Computed values

Q: What does DFT-r2SCAN give for S_Sb at the Al core of the 30° Shockley partial dislocation in aluminium antimonide (F-43m, no. 216) (Burgers vector 1/6⟨112⟩, line along ⟨110⟩, glide plane (111), core structure: glide set, with its core atoms paired along the line, one defect per 17.5 Å of line)?
A: The shortest interatomic distance to S at the core in charge state +1 is 2.47 Å, the Löwdin charge on S at the dislocation core in charge state +1 is -0.24 e, the lowest-energy site to core center distance (q = +1) is 3.1 Å and the excess Voronoi volume, in the undecorated dislocation core, of the lowest-energy site for defect charge +1 is -0.2 %.

Q: What does DFT-r2SCAN give for S_Te at the perfect screw dislocation in zinc telluride (F-43m, no. 216) (1/2⟨110⟩ Burgers vector, ⟨110⟩ line direction, most stable core configuration found, defect spacing 17.3 Å along the line)?
A: The nearest-neighbor distance of S in bulk, q = 0 is 2.41 Å, the net charge on the sulfur atom from Löwdin population analysis, for the bulk defect with total charge 0 is -1.06 e and the bulk defect relaxation volume (q = 0) is -20.6 Å3.